Simulation summary

r2SCAN run on K2P4O11 (space group P1) finished: formation energy = -2.3 eV per atom
r2SCAN run on Sr3SiO3 (space group I-42m) finished: formation energy = -2.6 eV per atom
r2SCAN run on intermetallic Li₄CaEuPb₂ (space group P4/mmm) finished: largest atomic moment = 6.91 μB, magnetisation = 0.00 T, size of the spin polarisation at Fermi level = 0.0 %, lead of parallel spins over the best other order = -5 meV per magnetic atom
r2SCAN+U run on Cs₂CaMnF₆ (cesium calcium manganese fluoride) (space group P4/mmm) finished: magnetic moment = 0.0 μB per atom
r2SCAN+D4 run on As₃O₃Br₃ (space group P3̄1m) finished: density = 3.57 g/cm³, energy above competing phases = 75 meV/atom
r2SCAN+rVV10 run on UGeTe (space group I4/mmm) finished: formation energy = -0.7 eV per atom
HSE06 run on AgSbKr₂Cl₆ (space group Fm3̄m) finished: theoretical band gap = 1.2 eV
r2SCAN run on Y4Os3Ga5 (space group Amm2) finished: theoretical band gap = 0.0 eV
r2SCAN run on Li₄ZnBeO₄ (lithium zinc beryllium oxide) (space group C2) finished: magnetic moment = 0.0 μB per atom
r2SCAN run on Mn₄TaS₈ (manganese tantalum sulfide) (space group R3m) finished: formation energy = -0.9 eV per atom
HSE06 run on CdTeO₄ (space group P2/c) finished: theoretical least direct gap = 2.72 eV
r2SCAN+U run on Mg₃Ni₂F₁₂ (magnesium nickel fluoride) (space group R3) finished: formation energy = -2.9 eV per atom
r2SCAN run on Li3SCl (space group R-3m) finished: magnetic moment = 0.0 μB per atom
LAK run on Cs₄Ba₃Mg₁₀P₁₀ (cesium barium magnesium phosphide) (space group Immm) finished: formation energy = -0.9 eV per atom
PBE run on LaOSe (space group I4/mmm) finished: energy above competing phases = 52 meV/atom
HSE06 with spin-orbit coupling run on intermetallic Cs₃LiAg₂Bi₂ (space group C2/m) finished: theoretical band gap = 1.4 eV
PBE run on DyRhBe (space group P63/mmc) (remark: 4f levels left out) finished: theoretical band gap = 0.0 eV
r2SCAN+rVV10 run on C6H16P2O4 (space group P-1) finished: theoretical band gap = 3.9 eV
PBE run on intermetallic Y₃Al₁₁ (space group Immm) finished: magnetic moment = 0.0 μB per atom
r2SCAN run on Cr₃CAs (space group Cmcm) finished: formation energy = -0.1 eV per atom
r2SCAN run on LaReRh₂Si₂ (lanthanum rhenium rhodium silicide) (space group Cmmm) finished: density = 9.63 g/cm³, energy above competing phases = 178 meV/atom, cohesive energy = 6.05 eV/atom, states at Fermi level = 0.53 per eV per atom
HSE06 run on HfTaN₃ (hafnium tantalum nitride) (space group R3c) finished: theoretical band gap = 2.8 eV
r2SCAN run on SrLaNbVO₆ (space group Pc) finished: magnetic moment = 0.0 μB per atom
r2SCAN run on La2NiCrO6 (space group P21/c) finished: magnetic moment = 0.4 μB per atom
PBEsol+DMFT at 600 K, paramagnetic run on Pb₂CrWO₆ (lead chromium tungsten oxide) (space group I4mm), double counting: following, kelvin: 600 finished: paramagnet's gap by DMFT = 0.0 eV, paramagnet's largest lasting local moment along one axis by DMFT = 2.7 μB, largest instantaneous local moment along one axis by DMFT = 2.91 μB
r2SCAN+rVV10 run on GdS (space group Fm-3m) finished: theoretical band gap = 0.0 eV
r2SCAN+rVV10 run on Th₃ReSi₄Cl (space group P3̄m1) finished: formation energy = -0.8 eV per atom
r2SCAN run on ZrMn₄As₂ (zirconium manganese arsenide) (space group P4₂/mnm) finished: volume = 15 Å³ per atom
r2SCAN+rVV10 run on ZnInAlTe₄ (zinc indium aluminum telluride) (space group I4̄) finished: density = 5.35 g/cm³, energy above competing phases = 1 meV/atom, cohesive energy = 3.10 eV/atom
evGW0 from r2SCAN run on TlNO3 (space group P31) finished: least direct gap by evGW0 = 6.39 eV
HSE06 run on (PBrCl₃)(I₃) (space group P2₁/m) finished: theoretical band gap = 2.2 eV
r2SCAN run on Re₅Si₃ (rhenium silicide) (space group I4/mcm) finished: formation energy = -0.1 eV per atom; vs measured: formation enthalpy -157.3 kJ/mol (tetragonal, 298 K, uncertainty 62.8 kJ/mol)